DFT results

* Br2 Ca1 Cl2 Mg1 in Cm, monoclinic: PET-OMat-S+D3(BJ) (machine-learned potential) formation energy per atom -2.22 eV atom⁻¹
* Al2 Co1 Ru1 in P4/mmm, tetragonal: r2SCAN formation energy per atom -0.64 eV atom⁻¹
* C4 Co1 Fe1 in R-3m, rhombohedral: PET-OMat-S (machine-learned potential) formation energy per atom 1.56 eV atom⁻¹
* Bi1 In1 O2 in P4mm, tetragonal: PBE formation energy per atom -1.03 eV atom⁻¹
* Zn2BNbAs4 in I-4: PET-MAD-S 1.6 (machine-learned potential) formation energy per atom -0.04 eV atom⁻¹
* stannite-type Cu2HgSiTe4: PBEsol formation energy per atom -0.09 eV atom⁻¹
* Bi1 Ga1 Se2 Te1 in R3m, rhombohedral: MACE-MPA-0 (machine-learned potential) (remark: doubtful: it includes the strain energy of another functional's geometry) formation energy per atom -0.32 eV atom⁻¹
* antimony triselenide in C2/m, monoclinic: r2SCAN (remark: doubtful: it includes the strain energy of another functional's geometry) formation energy per atom -0.23 eV atom⁻¹; vs measured: Sb2Se3 (orthorhombic, Pnma): formation enthalpy -127.6 kJ/mol (298 K)